First-principles data

At the r2SCAN+rVV10 level, orthorhombic TiVO$_4$(001) surface [Pmma, orthorhombic] (9.4 Å thin film) shows a work function of 5.23 eV.
At the HSE12s level, tetragonal Hf$_2$MnRh [P4/mmm, tetragonal] shows a density of states within about 0.4 eV of the Fermi level of 0.222 states/eV per atom.
According to GGA-PBEsol, $\mathrm{Nb_{Ta}}$ in orthorhombic tantalum monoboride (TaB) [Cmcm, orthorhombic] (x_Nb = 25%) has a density of states within about 0.4 eV of the Fermi level of 0.222 states/eV per atom.
According to PET-MAD-S 1.6 (machine-learned potential), monoclinic Zr$_2$Ta$_2$WC$_5$ [C2/m, monoclinic] has a lowest optical phonon at the zone centre (negative if imaginary) of 48.99 cm⁻¹.